DFT results

1. orthorhombic Al4CO4 (space group No. 36), substitutional manganese impurity at the aluminum site (Mn_Al) (site 3 of 3), on 1 of 24 sublattice sites: DFT (r2SCAN) (remark: doubtful) computed widest band gap in the vicinity of the Fermi level 1.634 eV
2. tetragonal LiCdPSe4 (space group No. 82), (100) surface plane, 12.4 Å thin film: HISS+SOC ionisation energy 6.83 eV
3. monoclinic Zr5SnSb2 (space group No. 15), substitutional zinc impurity at the tin site (Zn_Sn), on 1 of 4 sublattice sites: MACE-MPA-0 (machine-learned potential) ΔE_sub 0.30 eV
4. monoclinic Cu2ZrS3 (space group No. 12): DFT-PBEsol K0 61 GPa